Simulation summary

Q: What does r2SCAN+rVV10 give for the ligand transfer O* + SF4 → O-SF3* + F*, which hands F to a top Cu atom (originally bonded to 3 O) on clean CuO(111) (surface area of 1.39 nm² per cell) (remark: not checked against measurements; no saddle was found; r2SCAN+rVV10 distorts this crystal's cell)?
A: The activation barrier (from the start of the path) is 0.00 eV.

Task: estimate the RPBE//r2SCAN+rVV10 result for the ligand transfer F* + Sn(acac)2 → acac* + SnF(acac), which hands acac to a top Sn atom (originally bonded to 6 F) on SnF₄ (001) (surface area of 1.65 nm² per cell) (remark: r2SCAN+rVV10 missed its lab check on barriers; a higher saddle may lie on the way; the saddle covers only a later part of the step).
Answer: activation barrier (from the start of the path) -0.01 eV, transition-state energy (relative to the separated reactants) 0.24 eV and overall barrier (largest rise from any state to a later one, desorption included) 0.25 eV

Q: What does HSE06-D3(BJ)//r2SCAN+rVV10 with a ωB97M-V cluster correction give for the reaction O-SnI3* + H2O → O-SnI2(OH)* + HI (co-reactant's ligand exchange; following O-H* + SnI4 → O-SnI3* + HI; the grafted Sn is bonded to one O of the surface) on α-cristobalite SiO2(101) with 4.9 single silanols per nm² (1.63 nm² cell) (remark: r2SCAN+rVV10 missed its lab check on barriers; the saddle may be that of another motion)?
A: The activation barrier (from the adsorbed state) is 1.24 eV, the transition-state energy (relative to the separated reactants) is 0.45 eV, the reverse barrier (from an intermediate) is 0.27 eV and the overall barrier (largest rise from any state to a later one, desorption included) is 1.52 eV.

Q: What does r2SCAN+rVV10 give for the reaction SiH3* → SiH2* + H* (decomposition of an adsorbed fragment; the group's H moves to a surface C atom that is bonded to its site) at the two atoms of one dimer (C-SiH3 and bare C) on otherwise H-covered diamond(001)-2×1 (1.01 nm² cell) (remark: this method missed its lab check on barriers)?
A: The activation barrier is 0.95 eV and the reverse barrier is 1.51 eV.

Task: estimate the rev-vdW-DF2 on r2SCAN+rVV10 geometries result for the reaction B-O + HCl → B-Cl + H-O of one molecule with one B-O bond in borosilicate glass (Si₃₀B₈O₇₂ model, Si:B = 15:4) (at the bond with the lowest TS energy found) (remark: barely checked against measurements; the glass is a bond-switching model; probably about 0.2 eV too low, to judge by coupled cluster on molecules; the attacked bond doesn't fully break).
Answer: activation barrier (from the molecule's lowest state beside the bond) 0.90 eV

Q: What does ωB97M-V//r2SCAN+rVV10 give for the reaction BCl2* + H* → BCl* + HCl(g) (elimination from an adsorbed fragment; the group's Cl leaves with the other site's H, and its B atom bonds to that site) at neighbouring atoms of two dimers in one row (Ge-BCl2 and Ge-H) on otherwise H-covered Ge(001)-2×1 (2.56 nm² cell) (remark: not checked against measurements; a higher saddle may lie on the way)?
A: The activation barrier is 3.19 eV and the reverse barrier (from the adsorbed products) is 0.84 eV.

Task: estimate the PBE0-D3(BJ) on r2SCAN+rVV10 geometries result for the reaction Si-H + HBr → Si-Br + H2 of one molecule with one Si-H bond in silicon-rich amorphous SiN:H containing 13 at.% hydrogen (modeled as Si₅₂N₅₆H₁₆) (at the bond with the lowest TS energy found) (remark: barely checked against measurements; the glass is a bond-switching model; probably about 0.2 eV too low, to judge by coupled cluster on molecules; the molecule may have easier ways to react).
Answer: activation barrier (from the molecule's lowest state beside the bond) 0.32 eV

Task: estimate the HSE06-D3(BJ)//r2SCAN+rVV10 with a ωB97M-V cluster correction result for the etch step (*N)2(*NH)SiCl + HCl(g) → (*N)(*NH)SiCl2 + *NH (HCl breaking the Si-N back bond (to *N)) on β-Si3N4(0001) with 6.0 NH2 and 6.0 NH per nm² (1.50 nm² cell) (remark: r2SCAN+rVV10 missed its lab check on barriers; a higher saddle may lie on the way; a proton is already shared or passed in the adsorbed state; the saddle covers only part of the step).
Answer: activation barrier (from the adsorbed state) 3.14 eV